DFT results

mBEEF predicts that Rb2CuNiCl6 [P-3m1] has a density of states within about 0.2 eV of the Fermi energy of 0.487 states/eV per atom, a near-E_F spin polarization of -100 % and a maximum site-projected spin moment of 1.596 Bohr magnetons.
vdW-DF2 gives HfZrN2 [P-6m2] (started as P-6m2) a density of states within about 0.2 eV of the Fermi energy of 0.269 states/eV per atom.
DFT-LDA predicts that cubic LiMn3C [Pm-3m] has a density of states within about 0.2 eV of the Fermi energy of 0.805 states/eV per atom, a near-E_F spin polarization of -2.18 % and a maximum site-projected spin moment of 1.966 Bohr magnetons.
GGA-PBEsol gives orthorhombic Ta2Mn2Cr3Ru [Pmmm] (keeping the Mn2V2Cr3Ru lattice) a density of states within about 0.2 eV of the Fermi energy of 0.825 states/eV per atom, a near-E_F spin polarization of 31.59 % and a maximum site-projected spin moment of 2.218 Bohr magnetons.
MS-PBEl gives PtCo2PdNi4 [Pmmm] (-1% uniaxial strain along [100]) (remark: doubtful: the cells may be in different spin or electronic states, so their differences needn't come from the stated change) a density of states within about 0.2 eV of the Fermi energy of 0.905 states/eV per atom, a near-E_F spin polarization of -68.11 % and a maximum site-projected spin moment of 2.007 Bohr magnetons.
HSE06+D3(BJ) gives rhombohedral TiReS3Se [R3m] a density of states within about 0.2 eV of the Fermi energy of 0.324 states/eV per atom, a near-E_F spin polarization of 76.01 % and a maximum site-projected spin moment of 0.410 Bohr magnetons.
HSE06 hybrid DFT predicts that orthorhombic SbAl4PAs4 [Imm2] (at a pressure of 4 GPa) has a density of states within about 0.2 eV of the Fermi energy of 0.151 states/eV per atom.
r²SCAN+D3(BJ) gives gray As (at a pressure of 2 GPa) a density of states within about 0.2 eV of the Fermi energy of 0.052 states/eV per atom.
HSE06 hybrid DFT predicts that orthorhombic TiNbCo5Pt [Pmm2] has a density of states within about 0.2 eV of the Fermi energy of 0.364 states/eV per atom.
HSE06 hybrid DFT predicts that tetragonal FeNi4 [I4/m] has a density of states within about 0.2 eV of the Fermi energy of 0.327 states/eV per atom, a near-E_F spin polarization of -40.49 % and a maximum site-projected spin moment of 3.402 Bohr magnetons.
r2SCAN meta-GGA predicts that W4CuAgGa2 [Pm] (+1.5% biaxial strain in the (001) plane) has a density of states within about 0.2 eV of the Fermi energy of 0.397 states/eV per atom, a strain-induced change in total energy of 6.278 meV atom⁻¹ and a mean biaxial stress (tension positive) of 4.259 GPa.
BEEF-vdW predicts that Ti2Cu3Al [Cmmm] has a density of states within about 0.2 eV of the Fermi energy of 0.722 states/eV per atom, a near-E_F spin polarization of 8.27 % and a maximum site-projected spin moment of 0.548 Bohr magnetons.
v2-sregTM predicts that orthorhombic Sr2Fe4GeP3 [Amm2] ([100], [010] shear strain component = +2.25%) has a density of states within about 0.2 eV of the Fermi energy of 0.558 states/eV per atom.
WC predicts that monoclinic Y4SnSbS2 [P2/m] has a density of states within about 0.2 eV of the Fermi energy of 0.346 states/eV per atom.
r2SCAN meta-GGA gives orthorhombic Ta3VNi2 [Fmm2] a density of states within about 0.2 eV of the Fermi energy of 0.946 states/eV per atom.
rVV10 gives orthorhombic V2Cr2Al5 [Immm] ((001)-plane biaxial strain: +2%) a density of states within about 0.2 eV of the Fermi energy of 0.850 states/eV per atom, a near-E_F spin polarization of -2.00 %, a maximum site-projected spin moment of 1.409 Bohr magnetons, a strain-induced change in total energy of 9.628 meV atom⁻¹ and a mean biaxial stress (tension positive) of 5.117 GPa.
HSE06 hybrid DFT gives cubic Nb6MnMg [Pm-3] (remark: doubtful) a density of states within about 0.2 eV of the Fermi energy of 0.480 states/eV per atom.
GGA-PBEsol gives tetragonal La2Ni4Al3Si [P-4m2] (keeping the La2Pd4Al3Si lattice) (remark: doubtful) a density of states within about 0.2 eV of the Fermi energy of 0.769 states/eV per atom.
DFT-LDA gives hexagonal WRh3 [P6_3/mmc] a density of states within about 0.2 eV of the Fermi energy of 0.753 states/eV per atom.
HSE06 hybrid DFT gives tetragonal MgSc2Co [P4/mmm] a density of states within about 0.2 eV of the Fermi energy of 0.239 states/eV per atom, a near-E_F spin polarization of 84.63 % and a maximum site-projected spin moment of 1.725 Bohr magnetons.
r2SCAN meta-GGA predicts that tetragonal Ti2Rh [I4/mmm] has a density of states within about 0.2 eV of the Fermi energy of 0.422 states/eV per atom and an average electron speed at the Fermi level of 4.430 10⁵ m/s.
r2SCAN meta-GGA gives orthorhombic HfV4Mo [Cmmm] a density of states within about 0.2 eV of the Fermi energy of 1.146 states/eV per atom, a Voigt–Reuss–Hill shear modulus of 61.34 GPa, a Young's modulus (Voigt–Reuss–Hill average) of 164.8 GPa, a ν (Hill average) of 0.344, a polycrystalline longitudinal sound velocity of 5.414 km/s and a shear sound speed (polycrystalline) of 2.642 km/s.
r2SCAN meta-GGA predicts that tetragonal CoNi5Al2 [I4/mmm] (keeping the Ni5PtAl2 lattice) has a density of states within about 0.2 eV of the Fermi energy of 0.675 states/eV per atom, a near-E_F spin polarization of -68.30 % and a maximum site-projected spin moment of 1.740 Bohr magnetons.
GGA-PBEsol gives orthorhombic InPSTe2 [Imm2] (at a pressure of 1 GPa) (remark: doubtful: it relaxed to a cell whose proportions differ from the given one's by over 8%) a density of states within about 0.2 eV of the Fermi energy of 0.423 states/eV per atom.